Computed values

- Ca₂PdAu₃Cd₂ intermetallic [P3m1]: PBEsol (remark: without LO-TO splitting) highest Γ-point phonon frequency 210 1/cm
- Co₃PdNi₂ intermetallic [Amm2]: EAM (force field) (remark: without LO-TO splitting) highest Γ-point phonon frequency 292 1/cm
- Ag2ZnSiSeTe3 [Cm]: PBEsol (remark: without LO-TO splitting) highest Γ-point phonon frequency 361 1/cm
- CsUO3Br [P21/m], +1% uniaxial strain along [010]: PBEsol (remark: without LO-TO splitting) highest Γ-point phonon frequency 820 1/cm
- TiAg₂Al₅ intermetallic [I4/mmm]: HSE12 (remark: without LO-TO splitting) highest Γ-point phonon frequency 337 1/cm
- K₄NiPdS₄ (potassium nickel palladium sulfide) [C2/m]: MACE-MPA-0 (machine-learned potential) (remark: without LO-TO splitting) highest Γ-point phonon frequency 350 1/cm
- Fe₄Ga₃Ge (iron gallium germanide) [P4/mmm]: PET-OMat-S (machine-learned potential) (remark: without LO-TO splitting) highest Γ-point phonon frequency 249 1/cm
- CsTaSb₂O₈ [C2/m]: PBEsol (remark: without LO-TO splitting) highest Γ-point phonon frequency 911 1/cm